Computed values

When UPuFeRu [F-43m, cubic] is calculated with r²SCAN, the interband ε_2 at 0.5 eV is 55, the interband ε_2 at 0.75 eV is 44, the interband ε_2 at 1 eV is 51, the interband ε_2 at 1.25 eV is 60, the interband ε_2 at 1.5 eV is 57 and the interband ε_2 at 2 eV is 50. We ran r²SCAN on Ni5PdSbTe2 [I4mm, tetragonal] and found that its interband ε_2 at 0.5 eV is 55, its interband ε_2 at 0.75 eV is 43, its interband ε_2 at 1 eV is 39, its interband ε_2 at 1.25 eV is 26, its interband ε_2 at 1.5 eV is 25 and its interband ε_2 at 2 eV is 11. We ran r²SCAN+rVV10 on Ca2SbAs2 [P4/mbm, tetragonal] and found that its interband ε_2 at 3 eV is 8.0 and its interband ε_2 at 5 eV is 7.9. We ran r²SCAN on Au3In2Sb [Cmcm, orthorhombic] and found that its interband ε_2 at 3 eV is 8.1 and its interband ε_2 at 5 eV is 4.2. We ran r²SCAN on Sr2YPd4Ge3 [P-4m2] and found that its interband ε_2 at 0.5 eV is 62, its interband ε_2 at 0.75 eV is 43, its interband ε_2 at 1 eV is 28, its interband ε_2 at 1.25 eV is 23, its interband ε_2 at 1.5 eV is 18 and its interband ε_2 at 2 eV is 12. We ran r²SCAN on Pd4Pt3Ga [C2/m] and found that its interband ε_2 at 0.5 eV is 120, its interband ε_2 at 0.75 eV is 65, its interband ε_2 at 1 eV is 45, its interband ε_2 at 1.25 eV is 37, its interband ε_2 at 1.5 eV is 29 and its interband ε_2 at 2 eV is 19. We ran r²SCAN on ZrFe4Pd [F-43m, cubic] and found that its interband ε_2 at 3 eV is 13 and its interband ε_2 at 5 eV is 9.1. We ran r²SCAN on La2AgZn4Ge3 [P-4m2, tetragonal] and found that its interband ε_2 at 0.5 eV is 42, its interband ε_2 at 0.75 eV is 29, its interband ε_2 at 1 eV is 35, its interband ε_2 at 1.25 eV is 27, its interband ε_2 at 1.5 eV is 26 and its interband ε_2 at 2 eV is 24. We ran r²SCAN on MgTiB4 [P6/mmm, hexagonal] and found that its interband ε_2 at 0.5 eV is 12, its interband ε_2 at 0.75 eV is 12, its interband ε_2 at 1 eV is 19, its interband ε_2 at 1.25 eV is 19, its interband ε_2 at 1.5 eV is 18 and its interband ε_2 at 2 eV is 11. We ran r²SCAN on Hf2NbCo2 [Immm] and found that its interband ε_2 at 3 eV is 17 and its interband ε_2 at 5 eV is 8.9. We ran r²SCAN on Fe3Pt [I4/mmm, tetragonal] and found that its interband ε_2 at 0.5 eV is 62, its interband ε_2 at 0.75 eV is 45, its interband ε_2 at 1 eV is 29, its interband ε_2 at 1.25 eV is 23, its interband ε_2 at 1.5 eV is 21 and its interband ε_2 at 2 eV is 23. We ran r²SCAN on Ca5Ag4Au [P4/mmm, tetragonal] and found that its interband ε_2 at 3 eV is 3.9 and its interband ε_2 at 5 eV is 3.1. We ran r²SCAN on Sr2InSn5 [Immm] and found that its interband ε_2 at 0.5 eV is 94, its interband ε_2 at 0.75 eV is 49, its interband ε_2 at 1 eV is 47, its interband ε_2 at 1.25 eV is 39, its interband ε_2 at 1.5 eV is 30 and its interband ε_2 at 2 eV is 15. When Mg2PdAu [P4/mmm, tetragonal] is calculated with r²SCAN, the interband ε_2 at 0.5 eV is 86, the interband ε_2 at 0.75 eV is 49, the interband ε_2 at 1 eV is 24, the interband ε_2 at 1.25 eV is 16, the interband ε_2 at 1.5 eV is 11 and the interband ε_2 at 2 eV is 6.9. When YbPb [P4/mmm, tetragonal] is calculated with r²SCAN, the interband ε_2 at 3 eV is 9.8 and the interband ε_2 at 5 eV is 6.4. When Zr2ZnP [P21/m] is calculated with r²SCAN, the interband ε_2 at 3 eV is 13 and the interband ε_2 at 5 eV is 8.3.